Calculated properties

| crystal | space group | method | magnetization M [μB/atom] | experiment |
|---|---|---|---|---|
| Sr₄AgSn₃ | Pmm2 | DFT (r2SCAN) | 0.1 | - |
| Ti4CrZn3 | P4/mmm | DFT (r2SCAN) | 0.0 | - |
| Cr₃NiPt₁₂ | P4/mmm | DFT (r2SCAN) | 0.0 | - |
| PuNi3-type YNi₃ | - | DFT (r2SCAN) | 0.2 | saturation moment per atom 0.03 μB (magnetic measurement) |
| MnCu2Au6 | C2/m | DFT (r2SCAN) | 0.0 | - |
| Sr4InSi | C2/c | DFT (r2SCAN) | 0.0 | - |
| CsYNiCl₆ | P312 | r²SCAN+U+rVV10 | 0.2 | - |
| Sc₆Zn₅ | Immm | DFT (r2SCAN) | 0.0 | - |
| La₂FePtSi₄ | Amm2 | DFT (r2SCAN) | 0.0 | - |
| K₃MgNi₂F₉ | P-3m1 | r²SCAN+U | 0.0 | - |
| Rb₃CuMn₂Cl₉ | C2/m | r²SCAN+U | 0.0 | - |
| K₂CrH₅ | P4/mmm | DFT (r2SCAN) | 0.0 | - |
| Na₃YF₇ | Cm | DFT (r2SCAN) | 0.1 | - |
| Rb₃Re₂O₈ | R-3m | DFT (r2SCAN) | 0.1 | - |
| CuFe2Rh3S8 | R3m | DFT (r2SCAN) | 0.0 | - |
| La₃CoSb | Pm-3m | r²SCAN+rVV10 | 0.0 | - |
| BiCuF₆ | Fm-3m | r²SCAN+U | 0.0 | - |
| CuInTi4Se8 | R3m | DFT (r2SCAN) | 0.0 | - |
| Ruddlesden-Popper BaLa₂Fe₂O₇ | - | r²SCAN+U | 0.0 | - |
| Sr₄SnBi | P4/mmm | DFT (r2SCAN) | 0.1 | - |
| Sr7La | Fm-3m | DFT (r2SCAN) | 0.3 | - |
| Ba₂CdRuO₆ | C2/m | DFT (r2SCAN) | 0.2 | - |
| Yb₄Zr₃O₁₂ | P1 | DFT (r2SCAN) | 0.0 | - |
| Na₂ZnGaF₈ | Cmmm | DFT (r2SCAN) | 0.0 | - |